DFT results

1. cubic BAs (F-43m), +0.8% uniaxial strain along [001]: HSE06@PBE theoretical energy gap 1.75 eV; vs measured: unstrained BAs (zincblende, F-43m): band gap 1.82 eV
2. ordered Si0.5Ge0.5 (P-3m1, No. 164), +3.6% [0001] uniaxial strain: PW91 (remark: doubtful: the gap is so narrow that the bands may be crossed or inverted) theoretical energy gap 0.04 eV; vs measured: Si0.5Ge0.5 (alloy, amorphous): optical gap 1.43 eV (film, hydrogenated a-Si,Ge:H, about 50 at.% Ge, magnetron sputtered, Tauc plot)
3. NiAsSe (P213, No. 198): HSE06 hybrid DFT theoretical energy gap 0.00 eV
4. layered hexagonal MoMgN2, +1% (0001) biaxial strain: GGA-PBEsol theoretical energy gap 0.55 eV
5. PbTiO3 (P4mm), at 8 GPa: r2SCAN meta-GGA theoretical energy gap 1.89 eV
6. AlB2-type scandium diboride, at p = 5 GPa: DFT-LDA theoretical energy gap 0.00 eV; vs measured: ScB2 (P6/mmm) at ambient pressure: band gap 0 eV (a metal, no gap)
7. CuAgCoMo (F-43m, No. 216): GGA-PBEsol theoretical energy gap 0.00 eV
8. Rb2NaInF6 (Fm-3m), on the lattice of Cs2NaInF6: HSE06@PBE theoretical energy gap 7.50 eV
9. zinc-blende germanium carbide: HSE06 hybrid DFT theoretical energy gap 2.40 eV
10. VHf2CN2 (P3m1, No. 156): DFT-LDA theoretical energy gap 0.00 eV
11. NiTiGe half-Heusler: HSE03 theoretical energy gap 0.71 eV
12. aluminum arsenide, +1% [111] uniaxial strain: HSE06@PBE theoretical energy gap 2.06 eV; vs measured: unstrained AlAs (F-43m): band gap 2.16 eV (298 K)